DFT results

Q: What does r2SCAN+rVV10 with HSE06 band edges give for a Br-on-S substitution in GeAsS in Pnna, No. 52 (under the most favorable growth conditions for the defect) (remark: further charges may be stable)?
A: The defect formation energy at the valence band maximum (q = +1) is -0.15 eV, the defect formation energy at the valence band maximum (q = 0) is 1.54 eV and the defect formation energy at the valence band maximum (q = -1) is 3.17 eV.